Calculated properties

| Crystal | System | Theory | Ga–P_LG distance (LG: leaving group) [Å] |
|---|---|---|---|
| second intermediate in the aqueous oxidation of the Ga-P bond of Ga(OH)2(H2O)-PH2 (a cluster model of GaP) by H2O2 with H3O⁺ | 3 further explicit waters, etchant at 1 mol/L, its parts already together, multistep oxidation; at this point: with the bond whole and a new group other than water on the metal | B3LYP-D4/C-PCM | 2.568 |